Computed values

Calculations on an O atom (bonded to 1 In, 1 Ga and 1 Zn; 2.79 Å from the defect) at an O vacancy holding one H (charge +1; as H on metal; the missing O was bonded to 1 Ga and 3 Zn; nearest metals Ga at 1.8 Å, Zn at 2.1 Å, Zn at 2.4 Å, Zn at 2.5 Å and In at 3.2 Å) in In-Ga-Zn oxide (amorphous, 3:2:1 metal atomic ratio) with r²SCAN (remark: not checked against measurements; a learned potential made the glass; without the cell's charged background, about 0.2 eV higher per unit of positive charge; with the core hole its sign may differ) yield an O 1s binding energy shift in the initial-state approximation, relative to the O mean in the pristine film of -0.08 eV and an initial-state O 1s core-level binding energy shift relative to the same atom in the defect-free structure of 0.02 eV.